ωB97M-V with measured sublimation enthalpies and rev-vdW-DF2's formation energy of the solid run on reaction 5 MoH2Cp2(g) + 3 SiH4(g) → Mo5Si3(s) + 10 CpH(g) + 6 H2(g) (remark: this method missed its lab check) finished: reaction enthalpy at 298 K = -5.44 eV